PBEsol gives Cu1 Nd1 Ni4 (Cmmm, orthorhombic) ((001) biaxial strain, ε = -1.5%) a strain perpendicular to the (001) plane of 1.114 %.
PBEsol predicts that MnNi5Fe2 (I4/mmm) (-3% biaxial strain in the (001) plane) has a strain perpendicular to the (001) plane of 3.034 %.
r²SCAN gives ZrAl3-type MnPd₃ ((001) biaxial strain, ε = -4.5%) a strain perpendicular to the (001) plane of 6.093 %.
HSE06 predicts that K2CuAuCl6 (I4/mmm) (+1% biaxial strain in the (001) plane) has a strain perpendicular to the (001) plane of -0.445 %.
r²SCAN gives Ag1 Mo1 Nb2 Ru4 (P4/mmm, tetragonal) ((001) biaxial strain, ε = -2%) a strain perpendicular to the (001) plane of 3.866 %.
r²SCAN predicts that Cr1 Mn3 Mo4 (P4/mmm, tetragonal) ((001) biaxial strain, ε = +3%) (remark: doubtful) has a strain perpendicular to the (001) plane of -3.356 %.
PBEsol predicts that Ba1 Cu2 Eu1 F2 Se2 (P4mm, tetragonal) ((001) biaxial strain, ε = -1%) has a strain perpendicular to the (001) plane of 1.231 %.
r²SCAN gives Au1 In2 Ti3 (P4/mmm, tetragonal) ((001) biaxial strain, ε = +1.5%) a strain perpendicular to the (001) plane of -1.535 %.
r²SCAN gives Pd6 Sb1 Te2 (I4mm, tetragonal) ((001) biaxial strain, ε = -0.5%) a strain perpendicular to the (001) plane of 0.618 %.
r²SCAN predicts that B2 Ce3 N3 Ni2 (I4/mmm, tetragonal) ((001) biaxial strain, ε = +1%) has a strain perpendicular to the (001) plane of -0.682 %.
r²SCAN+D3(BJ) predicts that Nb3 Se2 (I4/mmm, tetragonal) ((001) biaxial strain, ε = +3%) has a strain perpendicular to the (001) plane of -1.581 %.
PBEsol predicts that Ag1 Gd1 O1 Se1 (P4/nmm, tetragonal) ((001) biaxial strain, ε = +1.5%) has a strain perpendicular to the (001) plane of -1.676 %.